Computed values

r2SCAN+rVV10 gives Ru1 Te4 W2 (P1) a B/G of 1.80, a longitudinal wave velocity of 3.01 km s⁻¹, a transverse acoustic velocity of 1.70 km s⁻¹, an average acoustic velocity of 1.89 km s⁻¹, a θ_Debye of 192 K and a glass limit of κ_lat of 0.41 W/mK.
r2SCAN gives Al21 Pt8 (I41/a) (remark: metallic, and in good metals electrons carry most of the heat) a B/G of 2.06, a longitudinal wave velocity of 5.54 km s⁻¹, a transverse acoustic velocity of 3.01 km s⁻¹, an average acoustic velocity of 3.36 km s⁻¹, a θ_Debye of 401 K and a glass limit of κ_lat of 1.0 W/mK.
r2SCAN gives NdRh2B2C (I4/mmm) (remark: metallic, and in good metals electrons carry most of the heat) a B/G of 3.17, a longitudinal wave velocity of 5.91 km s⁻¹, a transverse acoustic velocity of 2.79 km s⁻¹, an average acoustic velocity of 3.13 km s⁻¹, a θ_Debye of 400 K and a glass limit of κ_lat of 1.2 W/mK.
r2SCAN predicts that Al1 Pd1 Pt1 Y1 (P63mc) (remark: metallic, and in good metals electrons carry most of the heat) has a B/G of 2.80, a longitudinal wave velocity of 4.45 km s⁻¹, a transverse acoustic velocity of 2.19 km s⁻¹, an average acoustic velocity of 2.46 km s⁻¹, a θ_Debye of 276 K and a glass limit of κ_lat of 0.70 W/mK.